Computed values

Q: What does optB86b-vdW give for hexagonal Zr<sub>3</sub>Hf<sub>3</sub>Ge<sub>2</sub>P (P-62m, #189) (remark: doubtful: it includes the strain energy of another functional's geometry)?
A: The formation energy is -0.9 eV/atom.

Q: What does optB86b-vdW give for Ti2Al3 (I4/mmm) (remark: doubtful: it includes the strain energy of another functional's geometry)?
A: The formation energy is -0.1 eV/atom.